According to r2SCAN+rVV10//rev-vdW-DF2, NH2NH adsorbed on Ru(0001) precovered with 1.3 dmbd per nm² (1.59 nm² cell, dmbd: 2,3-dimethylbutadiene) (remark: the same calculation in rev-vdW-DF2 missed its lab check on clean surfaces) has a formation energy (against NH3(g) and H2(g)) of 0.33 eV. According to HSE06 (relaxed in HSE06), O interstitial in low-density amorphous InGaZnO4 (5.24 g/cm³) (at a site where it rests at charge 0 as a peroxide ion, with O bonded to Ga at 1.99 Å, In at 2.21 Å, and O bonded to Zn at 2.07 Å, In at 2.25 Å, Zn at 2.29 Å, Fermi level at the conduction band minimum, against ½O2) (remark: a learned potential made the glass; not checked against measurements, and a related check on crystals missed; one site in one model; includes a lasting rearrangement of the glass) has a formation energy (charge -2) of -1.53 eV. At the optB88-vdW//rev-vdW-DF2 level, atomic H adsorbed on Mo(110) precovered with 1.7 PhEt per nm² (1.75 nm² cell, PhEt: ethylbenzene) (remark: the same calculation in rev-vdW-DF2 missed its lab check on clean surfaces; the search may have missed a lower arrangement of the layer) shows a formation energy (against H2(g)) of -0.67 eV.